Calculated properties

[r²SCAN+rVV10] Mo(110) (clean surface), reaction SiMe3(NEt2) → SiMe3* + NEt2* (SiMe3(NEt2) = (diethylamino)trimethylsilane), 1.12 nm² cell (remark: not checked against measurements): energy of the adsorbed products relative to the separated reactants = -2.57 eV
[rev-vdW-DF2] loss of one H atom from adsorbed CHCHC(O)CHC to the Ru(0001) surface, leaving CCHC(O)CHC* and H* (remark: not checked against measurements): ΔE_rxn (species adsorbed separately) = -0.28 eV
[ωB97M-V//r²SCAN+rVV10] a-SiO2 (4.1 OH/nm²), reaction O-H* + Ru(EtCp)2 → O-Ru(EtCp)* + EtCpH (Ru(EtCp)2 = bis(ethylcyclopentadienyl)ruthenium) at a full inhibitor layer of methanesulfonic acid (bound by MeSO3H + OH* → CH3SO3* + H2O; 3.4 per nm²), 1.45 nm² cell (remark: not checked against measurements; one patch of a glass that a learned potential made; the slab has a lower form): reaction energy including product desorption, relative to the separated reactants = 1.55 eV